DFT results

compound & space group & functional & crystal density [g/cm3] & formation energy ΔEcp relative to the most competing phases [meV atom⁻¹] & atomization energy per atom [eV atom⁻¹] & density of states at the Fermi energy [per eV per atom] \\
\hline
ZrH3 & R3m & DFT (r2SCAN) & 4.92 & 140 & 3.50 & 0.29 \\